Simulation summary

Crystal & Space group & System & Theory & Remark & Substitution energy E$_{sub}$ [eV] \\
\hline
trigonal Ga$_8$N$_5$P$_3$ & P3m1 & Se$_\text{N}$ defect (site 1 of 5), substituted fraction x = 1/15 & mBEEF & doubtful: it includes the strain energy of another functional's geometry & 0.8 \\